Simulation summary

| compound | case | functional | remark | ¹⁷O NMR quadrupolar coupling parameter C_Q [MHz] | asymmetry parameter of the nuclear quadrupole interaction |
|---|---|---|---|---|---|
| a-InGaZnO$_4$ (cooling rate 3 K/ps) | O atom (bonded to 1 Ga and 2 Zn; 2.85 Å from the defect) at an O vacancy (charge +2; the missing O was bonded to 3 In; nearest metals In at 2.2 Å, In at 2.3 Å, In at 2.4 Å, Zn at 2.8 Å and Ga at 3.4 Å) | DFT-r2SCAN | such values missed their lab check; a learned potential made the glass; includes a lasting rearrangement of the glass | 4.17 | 0.27 |